First-principles data

In2GaTe4 (I-42m, no. 121) was studied in r2SCAN+rVV10, where its states at Fermi level with spin-orbit coupling equals 0.32 per eV per atom. Within r²SCAN, Sc6As2Te3Se (C2/m, no. 12) is found to have a permittivity at 633 nm (ε1) of 3.9 and a permittivity at 633 nm (ε2) of 6.8. Within r²SCAN, Ca3Ag2Ge3 (Cmcm, no. 63) is found to have a states at the Fermi level of 0.37 per eV per atom. Sr2Co2O5 (P1, no. 1) was studied in r2SCAN+U, where its energy of formation equals -2.09 eV/atom. Within r2SCAN+rVV10, InCl3 (C2/m, no. 12) is found to have a field gradient Vzz (In) of 0.96 ×10²¹ V/m², a field gradient's asymmetry (In) of 0.08, a quadrupole coupling size (In) of 18.0 MHz and a highest NQR line (In) of 2.99 MHz. Pd6In2B (P4/mmm, no. 123) was studied in r²SCAN, where its reflectance (450 nm) equals 52 %, its reflectance (550 nm) equals 59 %, its reflectance (633 nm) equals 65 % and its reflectance (650 nm) equals 65 %. Within r2SCAN+rVV10, Sr3SbBr3 (Pm-3m) is found to have a volume of 37.3 Å³/atom. Within r²SCAN, VCr2B6 (P6/mmm, no. 191) is found to have a permittivity at 633 nm (ε1) of -4.4 and a permittivity at 633 nm (ε2) of 23. Ba2Pd6ZnGe (C2/m, no. 12) was studied in r²SCAN (remark: metallic, and in good metals electrons carry most of the heat), where its bulk over shear modulus equals 2.74, its longitudinal sound speed equals 3.76 km/s, its transverse sound speed equals 1.86 km/s, its mean sound speed equals 2.09 km/s, its Debye temperature equals 223 K and its minimum lattice thermal conductivity equals 0.54 W/(m K). K5CoPoO2 (P4/mmm) was studied in r2SCAN+rVV10, where its energy of formation equals -1.21 eV/atom. Cs3RbMg2Pb2 (Pm, no. 6) was studied in r²SCAN, where its energy above hull equals 2 meV/atom, its cohesive energy equals 1.72 eV/atom, its density equals 4.10 g/cm³ and its formation energy with spin-orbit coupling equals -0.258 eV/atom. Within r²SCAN, Mg3Zn2In (Cmmm, no. 65) is found to have an electrons per atom (filled shells, Zn 3d) of 10, a band centre from the Fermi level (filled shells, Zn 3d) of -7.63 eV, an electrons per atom (filled shells, In 5s) of 1.6, a band centre from the Fermi level (filled shells, In 5s) of -5.80 eV, an electrons per atom (filled shells, In 5p) of 3.4 and a band centre from the Fermi level (filled shells, In 5p) of -3.17 eV. Within r2SCAN+U, NaV2O4 (Pmmn, no. 59) is found to have an elastic constant (C44) of 17.7 GPa, an elastic constant (C55) of 112 GPa and an elastic constant (C66) of 8.6 GPa. Within r2SCAN+U, BaBiCoO4 (P-1, no. 2) is found to have an elastic constant (C45) of 5.9 GPa, an elastic constant (C46) of -0.5 GPa and an elastic constant (C56) of -6.7 GPa. Within HSE06, CsSb4F13 (I-4, no. 82) is found to have a computed band gap of 6.05 eV. Within r²SCAN, L21 ScCu2Al is found to have an interband ε2 (0.5 eV) of 17, an interband ε2 (0.75 eV) of 14, an interband ε2 (1 eV) of 21, an interband ε2 (1.25 eV) of 29, an interband ε2 (1.5 eV) of 24 and an interband ε2 (2 eV) of 15. Within r²SCAN, SrPd8P2 (C2/m, no. 12) is found to have a volume of 16.3 Å³/atom. C14H11LiO4 (P-1, no. 2) was studied in r2SCAN+rVV10, where its mean electron mass equals 2.30 m_e. Within r²SCAN, Ru2ZrGa (Fm-3m, no. 225) is found to have a mean Bader basin volume (Ru) of 18.2 Å³, a mean Bader basin volume (Zr) of 12.1 Å³ and a mean Bader basin volume (Ga) of 12.8 Å³. V6O5F19 (Cm, no. 8) was studied in r2SCAN+U+rVV10, where its elastic constant (C46) equals 0.6 GPa. Within r²SCAN, V6IrSb (Pm-3, no. 200) is found to have an interband ε2 (0.5 eV) of 91, an interband ε2 (0.75 eV) of 43, an interband ε2 (1 eV) of 51, an interband ε2 (1.25 eV) of 56, an interband ε2 (1.5 eV) of 56 and an interband ε2 (2 eV) of 37. HgZrI2 (R3m, no. 160) was studied in r2SCAN+rVV10, where its electron mass (in the ab plane) equals 0.63 m_e and its electron mass (along c) equals 0.44 m_e. Nb2MnFe5B2 (P4/mbm) was studied in r²SCAN, where its mean Bader basin volume (Nb) equals 12.7 Å³, its mean Bader basin volume (Mn) equals 11.5 Å³, its mean Bader basin volume (Fe) equals 11.3 Å³ and its mean Bader basin volume (B) equals 8.5 Å³. Within r²SCAN, Cu6Zn2Al (C2/m, no. 12) is found to have a mean Bader charge (Cu) of -0.27 e, a mean Bader charge (Zn) of 0.09 e and a mean Bader charge (Al) of 1.43 e. Within r2SCAN+SOC, Sc2CoSn2 (I41/amd, no. 141) is found to have an orbital moments (spins along c, Co) of 0.036 μB and an orbital moments (spins along a, Co) of 0.044 μB. Bi2OSe2 (Ibam) was studied in r²SCAN, where its hole density of states mass equals 4.4 m_e, its effective density of valence states at 300 K equals 2.3e+20 per cm³ and its distance to the next valence band equals 0.12 eV. Within r²SCAN, NiIr2Pd (R-3m, no. 166) is found to have a mean Bader basin volume (Ni) of 9.9 Å³, a mean Bader basin volume (Ir) of 15.4 Å³ and a mean Bader basin volume (Pd) of 13.6 Å³. Mo3MnAl2C2 (P3m1, no. 156) was studied in r²SCAN, where its bulk modulus equals 180 GPa. Cu5In (P-62m, no. 189) was studied in r²SCAN, where its width of hyperbolic range equals 0.00 eV and its mean interband ε2 from 800 to 2500 nm equals 27. La4YSe5 (I4/m, no. 87) was studied in r2SCAN+rVV10 (remark: metallic, and in good metals electrons carry most of the heat), where its bulk over shear modulus equals 2.25, its longitudinal sound speed equals 4.42 km/s, its transverse sound speed equals 2.34 km/s, its mean sound speed equals 2.61 km/s, its Debye temperature equals 258 K and its minimum lattice thermal conductivity equals 0.56 W/(m K). Within r²SCAN, RbRuIrAs2 (I-4m2, no. 119) is found to have a states at Fermi level with spin-orbit coupling of 0.24 per eV per atom. RbKPuCl6 (Cc) was studied in r2SCAN+U, where its other spins edge below the valence band top equals 0.39 eV and its other spins edge above the conduction band bottom equals 1.06 eV.